Simulation summary

Q: What does r²SCAN+U give for NH4FeMo2O8 in Pnma?
A: The valence-band separation E$_{v1}$ − E$_{v2}$ within the VBM spin channel is 0.00 eV.

Task: estimate the DFT (r2SCAN) result for Ca$_{2}$NpO$_{4}$ (calcium neptunium oxide) in #55.
Answer: valence-band separation E$_{v1}$ − E$_{v2}$ within the VBM spin channel 0.00 eV

Task: estimate the r²SCAN+U result for Ba$_{2}$ScWO$_{6}$ (barium scandium tungsten oxide) in #12.
Answer: valence-band separation E$_{v1}$ − E$_{v2}$ within the VBM spin channel 0.02 eV

Task: estimate the DFT (r2SCAN) result for SrTcO$_{3}$ (strontium technetium oxide) in #221.
Answer: valence-band separation E$_{v1}$ − E$_{v2}$ within the VBM spin channel 0.00 eV